| Formula | Symmetry | Functional | Remark | Result |
|---|---|---|---|---|
| Rh1 Ta8 | #139 | DFT (r2SCAN) | - | d$_{NN}$(Ta–Rh) 2.81 Å; smallest tantalum–tantalum separation d$_{min}$ 2.82 Å |
| PdPtAgIn | Pmmm | DFT (r2SCAN) | - | 11 component of the elastic stiffness tensor in Voigt notation 206 GPa; 12 component of the elastic stiffness tensor in Voigt notation 141 GPa; 13 component of the elastic stiffness tensor in Voigt notation 126 GPa; 22 component of the elastic stiffness tensor in Voigt notation 215 GPa; 23 component of the elastic stiffness tensor in Voigt notation 116 GPa; 33 component of the elastic stiffness tensor in Voigt notation 206 GPa |
| Ga1 Nb1 Ni1 | #187 | DFT (r2SCAN) | - | interband contribution to ε$_{2}$ at 3 eV 15; interband contribution to ε$_{2}$ at 5 eV 12 |
| Ir1 Si2 Sr2 | #12 | DFT (r2SCAN) | metallic, and in good metals electrons carry most of the heat | Pugh's ratio B/G 1.47; longitudinal elastic wave velocity (v$_{l}$) 4.22 km s⁻¹; v$_{t}$ 2.52 km s⁻¹; Debye-averaged speed of sound 2.79 km s⁻¹; Debye temp. 289 K; minimum lattice thermal conductivity 0.62 W/m-K |